DFT results

- Co2Sn3Te3 (space group R-3), (10-11) surface, ending in half a plane of Sn2Te2 over SnTe2, from the bulk band edges: DFT-HSE06 electron affinity 4.01 eV
- h-YInO<sub>3</sub>, N at the O position (N<sub>O</sub>), Wyckoff site 4b, x = 1/3, y = 2/3, z = 0.24: DFT-HSE06 emission width at 300 K (hole capture at charge -1) 0.65 eV
- rhombohedral Nd<sub>4</sub>PmTm<sub>3</sub>Se<sub>8</sub> (space group R-3m, No. 166), neutral Nd monovacancy (V<sub>Nd</sub>), lattice site 9e, (x, y, z) = (0.5, 0, 0), at the Nd-rich chemical potential: r2SCAN+rVV10 defect formation energy 1.11 eV
- tetragonal Gd<sub>2</sub>Au<sub>2</sub>Sn (space group P4/mbm, No. 127), (201) surface, top layer Au, then Gd: DFT-r2SCAN outer atoms move out from slab middle (Au) -0.19 Å